{"compound": "trigonal NpHgTlBr6", "space_group": "No. 149", "method": "r2SCAN+rVV10 shifted to the HSE06 gap", "computed onset–gap separation (E_onset − E_gap) [eV]": 0.01, "optical absorption edge at 10 μm⁻¹ (direct transitions only) [eV]": 2.16, "linear absorption coefficient (direct transitions, 589 nm) [per μm]": 9.3, "ideal solar cell efficiency η (thickness L = 0.5 μm, direct absorption) [%]": 25.9}
{"compound": "tetragonal Cu2CaS2", "space_group": "No. 141", "method": "r²SCAN", "elastic constant C11 [GPa]": 74.7, "elastic constant C12 [GPa]": 21.5, "elastic constant C13 [GPa]": 38.9, "elastic constant C33 [GPa]": 134, "elastic constant C44 [GPa]": 16.8, "elastic constant C66 [GPa]": 15.7}
{"compound": "monoclinic Sn5Pd2Mg4", "space_group": "No. 10", "method": "r²SCAN", "intensity reflection coefficient at 450 nm [%]": 75, "intensity reflection coefficient at 550 nm [%]": 79, "intensity reflection coefficient at 633 nm [%]": 79, "intensity reflection coefficient at 650 nm [%]": 79}
{"compound": "tetragonal Ga4ZnRh5", "space_group": "No. 123", "method": "r²SCAN", "shortest Rh–Ga bond length [Å]": 2.54, "shortest Rh–Zn bond length [Å]": 2.62}
{"compound": "rhombohedral VRb3O3S", "space_group": "No. 161", "method": "r2SCAN+rVV10", "mh (∥ ab) [m_0]": 17, "hole effective mass along the c axis [m_0]": 38}
{"compound": "tetragonal Ni9FeSi2", "space_group": "No. 123", "method": "r²SCAN", "unscreened Drude plasma energy [eV]": 2.74, "smallest eigenvalue of the unscreened plasma frequency tensor [eV]": 2.33, "lowest plasmon energy [eV]": 19.23, "plasmonic figure of merit −ε′/ε″ at 633 nm": 0.45, "solar absorptance αs (opaque) [%]": 32, "VLT (10 nm film) [%]": 17}
{"compound": "orthorhombic GaAg3La2", "space_group": "No. 44", "method": "r²SCAN", "Fermi-level DOS projected onto La 5d orbitals (per eV per La atom)": 0.98, "Fermi-level DOS projected onto La 4f orbitals (per eV per La atom)": 0.12, "Fermi-level DOS projected onto Ag 4d orbitals (per eV per Ag atom)": 0.049, "Fermi-level DOS projected onto Ga 4s orbitals (per eV per Ga atom)": 0.026, "Fermi-level DOS projected onto Ga 4p orbitals (per eV per Ga atom)": 0.70}
{"compound": "monoclinic AmAg5Ba2S6", "space_group": "No. 12", "method": "r²SCAN", "Am 5f-band center vs. EF (occupied states) [eV]": -1.06, "n(S 3p) per atom summed over filled states": 5.0, "S 3p-band center vs. EF (occupied states) [eV]": -2.84}